First-principles data

At the LDA level, a (100)-oriented orthorhombic Nb1 O5 Ta1 surface [Pmn2<sub>1</sub>] (9.5 Å thick layer) shows an ionization potential (IP) of 6.43 eV.
At the HSE06@PBE level, a (010)-oriented monoclinic ordered Hf<sub>0.5</sub>Zr<sub>0.5</sub>O<sub>2</sub> surface [Pc] (10.0 Å thick layer) shows an ionization potential (IP) of 8.23 eV.
According to PBEsol, a (11-20)-oriented rhombohedral Al1 In1 S3 surface [R3c] (9.5 Å thick layer) has an ionization potential (IP) of 6.18 eV.
According to HSE06@PBE, a (100)-oriented tetragonal Cl5 Li2 Lu1 surface [I4/m] (4.0 Å thick layer) has an ionization potential (IP) of 7.72 eV.
According to WC, S<sub>Te</sub> (6-fold site) in a sheet of Bi<sub>2</sub>Te<sub>3</sub> (bismuth telluride) (substituted fraction x = 1/21) has an ionization potential (IP) of 5.48 eV.
At the LDA level, a sheet of Al4Te2SeS (remark: doubtful) shows an ionization potential (IP) of 5.20 eV.
At the r2SCAN+rVV10 level, an atomically thin sheet of monoclinic ordered Hf<sub>0.5</sub>Zr<sub>0.5</sub>S<sub>2</sub> [P2<sub>1</sub>/m] (1L) shows an ionization potential (IP) of 6.69 eV.
At the r2SCAN level, the (001) face of zabuyelite (lithium carbonate) [C2/c] (11.5 Å thick layer) shows an ionization potential (IP) of 6.42 eV.
At the LDA level, a (11-20)-oriented trigonal As1 Ga1 In2 Sb2 surface [P3m1] (9.0 Å thick layer) shows an ionization potential (IP) of 4.81 eV.
At the PBEsol level, a (11-20)-oriented hexagonal cesium magnesium chloride surface (7.5 Å thick layer) shows an ionization potential (IP) of 6.64 eV.
At the r2SCAN level, a (0001)-oriented alpha-quartz silica surface (9.1 Å thick layer) shows an ionization potential (IP) of 8.71 eV. Experimentally, SiO2 (amorphous) has an ionisation energy of 9.4 eV.
At the HSE06@PBE level, a (11-20)-oriented rhombohedral ordered Cd<sub>0.5</sub>Zn<sub>0.5</sub>Se surface [R3m] (4.1 Å thick layer) shows an ionization potential (IP) of 6.39 eV.
At the PBE level, neutral V<sub>W</sub> in a sheet of ordered Mo<sub>0.5</sub>W<sub>0.5</sub>S<sub>2</sub> (supercell of 36 atoms) shows an ionization potential (IP) of 5.59 eV.
At the HSE06@PBE level, an atomically thin sheet of skippenite (Bi<sub>2</sub>Se<sub>2</sub>Te) (1L) shows an ionization potential (IP) of 6.22 eV.
At the HSE06 level, an atomically thin sheet of Al1 B2 N3 shows an ionization potential (IP) of 6.15 eV.
According to LDA, a (10-10)-oriented WZ indium phosphide surface (14.3 Å thick layer) has an ionization potential (IP) of 5.27 eV. Experimentally, InP (F-43m) has an ionisation energy of 5.7 eV (sum of gap and electron affinity).
At the r2SCAN+rVV10 level, the (11-20) surface of ZnHgTe2 [R3m] (9.0 Å film) shows an ionization potential (IP) of 5.32 eV.
According to revPBE+D3(BJ), a (11-20)-oriented trigonal As1 Ga1 In3 N3 surface [P3m1] (5.4 Å thick layer) has an ionization potential (IP) of 4.69 eV.
According to LDA, a (100)-oriented orthorhombic Cd1 Mg1 O3 Zn1 surface [Imm2] (6.7 Å thick layer) has an ionization potential (IP) of 5.93 eV.
According to PBEsol, a (100)-oriented orthorhombic Al1 As3 Ga1 In1 surface [Imm2] (4.1 Å thick layer) has an ionization potential (IP) of 5.18 eV.
According to r2SCAN, a (110)-oriented tetragonal ordered Zn<sub>0.5</sub>Cd<sub>0.5</sub>O surface [P4/mmm] (4.5 Å thick layer) has an ionization potential (IP) of 4.75 eV.
At the HSE06@PBE level, a (100)-oriented orthorhombic ordered Na<sub>0.5</sub>Li<sub>0.5</sub>C surface [Imm2] (8.1 Å thick layer) shows an ionization potential (IP) of 5.58 eV.
At the PBEsol level, the (111) surface of cubic Ag2O [Pn-3m] (5.4 Å film) shows an ionization potential (IP) of 5.40 eV.
At the PBEsol level, a (110) slab of AlN (aluminum nitride) (≈11-Å-thick layer) shows an ionization potential (IP) of 5.64 eV.